Calculated properties

According to DFT-PBE, the (0001) surface of Bi₃Pt₂Sb in R-3 (7.9 Å film) (remark: doubtful: it includes the strain energy of another functional's geometry) has an E_surf of 0.44 J/m². At the PET-OMAD-S (machine-learned potential) level, AlGaSeS₂ in Cm shows a ΔH_f of -0.77 eV per atom.